| formula | case | method | remark | nearest nonbonded approach of adsorbate O to surface H [angstrom] |
|---|---|---|---|---|
| W(CO)6 on GaN(0001) where each top Ga atom carries either OH (three in four) or H2O (one in four) | non-dissociative adsorption, θ = 0.95 nm⁻² | r2SCAN+rVV10 | the slab has an unscreened polarization field; the surface is metastable, as it has a lower form | 2.44 |